First-principles data

At the r²SCAN+rVV10 level, SiH3(NMe2) adsorbed on bare AlN(10-10) (coverage 1.08 per nm², reacted: split into SiC2H8N (on Al and N) and H (on Al), 1 Si-H bond opened) (remark: not checked against measurements; other products may be lower) shows a reactive adsorption energy from the gas (negative if exothermic) of -4.01 eV. According to rev-vdW-DF2, AlCl3 adsorbed on bare RuAl(110) (coverage 1.00 per nm², reacted: split into AlCl2 (on Ru) and Cl (on Al and Ru), 1 Al-Cl bond opened) (remark: the same calculation in r2SCAN+rVV10 missed its lab check; counts from the monomer, though the vapour can be largely dimers; other products may be lower) has a reactive adsorption energy from the gas (negative if exothermic) of -2.44 eV. According to r²SCAN+rVV10, MoOCl4 adsorbed on amorphous SiO2 (F: 4.1 nm⁻²) (coverage 0.69 per nm², reacted: split into MoOCl3 (on O) and Cl (on Si), 1 Mo-Cl bond opened) (remark: not checked against measurements; one small patch, and a learned potential made the glass; the surface is metastable, as it has a lower form; other products may be lower) has a reactive adsorption energy from the gas (negative if exothermic) of -0.93 eV. At the rev-vdW-DF2 level, Si2H6 on unpassivated, bare Ti(0001) (coverage 0.84 per nm², reacted: split into Si2H2 (on Ti) and 4 × H (on Ti), 4 Si-H bonds opened) (remark: the same calculation in r2SCAN+rVV10 missed its lab check; the program warned about an electronic state) shows a reactive adsorption energy from the gas (negative if exothermic) of -7.11 eV. At the r²SCAN+rVV10 level, HCl adsorbed on bare Pt(111) (coverage 0.94 per nm², reacted: split into Cl (on Pt) and H (on Pt), 1 Cl-H bond opened) (remark: this method missed its lab check; other products may be lower) shows a reactive adsorption energy from the gas (negative if exothermic) of -1.29 eV. At the HSE06-D3//r²SCAN+rVV10 level, SiF4 adsorbed on bare rutile SnO2(110) (coverage 0.78 per nm², reacted: split into SiF3 (on O and Sn) and F (on Sn), 1 Si-F bond opened) (remark: not checked against measurements; depends on the slab's thickness; other products may be lower) shows a reactive adsorption energy from the gas (negative if exothermic) of -2.16 eV. At the rev-vdW-DF2 level, WCl5/CoSi2(111), clean surface, Si-Co-Si trilayer termination (coverage 0.91 per nm², reacted: split into WCl2 (on Co and Si), 2 × Cl (on Si) and Cl (on Co and Si), 3 W-Cl bonds opened) (remark: not checked against measurements; other products may be lower) shows a reactive adsorption energy from the gas (negative if exothermic) of -4.18 eV. According to rev-vdW-DF2, SiH2 on unpassivated, bare Ru(0001) (coverage 0.99 per nm², reacted: split into SiH (on Ru) and H (on Ru), 1 Si-H bond opened) (remark: the same calculation in r2SCAN+rVV10 missed its lab check; other products may be lower) has a reactive adsorption energy from the gas (negative if exothermic) of -4.80 eV. At the rev-vdW-DF2//r²SCAN+rVV10 level, AlMe2Cl adsorbed on GaAs(110), with one OH on each top Ga and one H on each top As (coverage 0.74 per nm², reacted: AlC2H8OCl (with H2O from the surface, on Ga)) (remark: not checked against measurements; counts from the monomer, though the vapour can be largely dimers; the surface is metastable, as it has a lower form; other products may be lower) shows a reactive adsorption energy from the gas (negative if exothermic) of -2.03 eV. According to r²SCAN+rVV10, Si2Cl6 on unpassivated, bare Cu(111) (coverage 1.14 per nm², reacted: split into Si2Cl5 (on Cu) and Cl (on Cu), 1 Si-Cl bond opened) (remark: this method missed its lab check; other products may be lower) has a reactive adsorption energy from the gas (negative if exothermic) of -2.01 eV. At the r²SCAN+rVV10 level, RuO4 on an unpassivated Ge(100) wafer surface, p(2×2) with buckled dimers (coverage 0.78 per nm², reacted: its Ru on 1 Ge, 3 of its O on 1 Ge, 1 of its O on 2 Ge, inserted into a surface bond, and in the surface 2 Ge-Ge bonds opened) (remark: this method missed its lab check; other products may be lower) shows a reactive adsorption energy from the gas (negative if exothermic) of -3.58 eV. According to r²SCAN+rVV10, SiH(NMe2)3 adsorbed on TiN(111), with a full layer of O in the places of the next N (coverage 1.08 per nm², reacted: its Si on 1 O, rearranged, and in the adsorbate 1 Si-H bond opened and 1 N-H bond formed) (remark: not checked against measurements; an idealized termination; other products may be lower) has a reactive adsorption energy from the gas (negative if exothermic) of -1.99 eV. According to ωB97M-V//r²SCAN+rVV10, AlMe2Cl adsorbed on bare Si(100), with buckled dimers (p(2×2)) (coverage 0.85 per nm², reacted: split into AlCH3Cl (on Si) and CH3 (on Si), 1 Al-C bond opened) (remark: the same calculation in r2SCAN+rVV10 missed its lab check; counts from the monomer, though the vapour can be largely dimers; other products may be lower) has a reactive adsorption energy from the gas (negative if exothermic) of -2.75 eV. According to RPBE-D3//r²SCAN+rVV10, adsorbed SiH3Cl on clean anatase-TiO2(101) (coverage 0.86 per nm², reacted: split into SiH3 (on O) and Cl (on Ti), 1 Si-Cl bond opened) (remark: not checked against measurements; other products may be lower) has a reactive adsorption energy from the gas (negative if exothermic) of -0.92 eV. At the ωB97M-V//r²SCAN+rVV10 level, HF(ads) on a-HfO2, OH site density 6.7 /nm² (coverage 0.84 per nm², reacted: split into F (on Hf) and H (on O), 1 F-H bond opened) (remark: not checked against measurements; one small patch, and a learned potential made the glass; other products may be lower) shows a reactive adsorption energy from the gas (negative if exothermic) of -1.49 eV. At the rev-vdW-DF2//r²SCAN+rVV10 level, PhSH adsorbed on hydroxylated monoclinic ZrO2(-111), with 4.5 bridging OH per nm² (coverage 0.75 per nm², reacted: split into C6H5S (on Zr) and H (on O), 1 S-H bond opened) (remark: not checked against measurements; other products may be lower) shows a reactive adsorption energy from the gas (negative if exothermic) of -1.32 eV.